DFT results

Ba5Al5Pb (P-6m2) / r2SCAN / volume 32.8 Å³ per atom
In2SbTe (P4/mmm) / r2SCAN+rVV10 / volume 28.5 Å³ per atom
Lu₂HgO₂Br₄ (C2/m) / r2SCAN / volume 24.1 Å³ per atom
ZnSiSbAs (Cc) / r2SCAN / volume 24.3 Å³ per atom